Simulation summary

At the PBEsol level, AgGaSnS4 [I-4] (remark: without LO-TO splitting) shows a highest zone-center phonon frequency of 346 cm-1. At the LDA level, Al6P2As3Sb [P-4m2] (remark: without LO-TO splitting) shows a highest zone-center phonon frequency of 441 cm-1. At the sX-LDA level, GeSi5 [Imm2] (uniaxially strained by +3% along [001]) shows a calculated smallest direct gap of 1.377 eV. According to PBEsol, Mg2NaCsSb2 [P-3m1] has a calculated smallest direct gap of 1.314 eV. According to HSE06, Al7CuCa2 [P4mm] has a volume of 20 Å³/atom. At the r2SCAN level, HgCd3Te4 [R3m] shows a density of 6.162 g/cm³, a mean distance to the nearest neighbour of 2.840 Å, a lattice constant a of 4.642 Å, a lattice constant c of 45.42 Å and a mean distance from the Te site to its 4 nearest neighbours of 2.841 Å. At the r2SCAN level, CdSiP2 [I-42d] (P = 0.5 GPa) shows a volume of 21 Å³/atom. According to r2SCAN+D3(BJ)+SOC, TaLaCa2O6 [C2/m] (+3.38% shear, axes [100] and [010]) has an energy relative to the unstrained cell of 0.848 meV/atom and a shear stress of 0.569 GPa. At the r2SCAN level, CuTiGe [P4/nmm] (cell parameters taken from ZrCuGe) shows a resistivity times mean free path, ρλ (along c) of 13.68 10⁻¹⁶ Ω m². According to WC, AlIn2 [P4/mmm] has a density of states within about 0.2 eV of the Fermi level of 0.438 states/eV per atom. At the AM05 level, Zn4OTe3 [P-43m] ((001) biaxial strain, ε = +1.5%) shows an energy relative to the unstrained cell of 1.807 meV/atom and a mean in-plane stress, positive in tension of 0.890 GPa. According to HSE06, BiYNa2Te3Se [Pm] ((010) biaxial strain, ε = -2%) has a calculated band gap of 2.1 eV. According to OFR2, VTi2 [P-3m1] has a calculated band gap of 0.0 eV. According to r2SCAN, LaGdN2 [R-3m] has a volume of 17 Å³/atom. At the HSE06 level, InAg2Ta [P4mm] shows a density of states within about 0.2 eV of the Fermi level of 0.349 states/eV per atom and a mean Fermi velocity of 6.385 10⁵ m/s. According to GW (G₀W₀@PBE), WO3 [P4/nmm] (+3% shear, axes [001] and [110]) has a calculated band gap of 1.6 eV. When unstrained WO3 (phase not stated) is measured, the band gap is 2.7 eV (indirect, approximate).